HSE06 hybrid DFT predicts that an O vacancy near the interface of amorphous Al2O3 on bixbyite In2O3(001) (1.1 Å into the amorphous Al2O3 from interface 2, at a site bonded to 3 Al + 1 In) (remark: one site in one model; a nearby site is lower; a lower state of another sort isn't counted; not converged with the cell's size; a charge may be bound only by the small cell; a lower structure may be missing; this method missed its lab check) has an effective correlation energy U_eff at charge state +1 of -1.01 eV.
HSE06 hybrid DFT gives O_i near the a-HfO₂/a-In₂O₃ interface (1.7 Å into the amorphous HfO2 from interface 2, bonded to 2 In + 1 O at charge +2, bonded to 2 Hf + 1 In at charge -2) (remark: one site in one model; not converged with the cell's size; its depth differs with its charge; this method missed its lab check) an effective correlation energy U_eff at charge state +1 of -0.17 eV.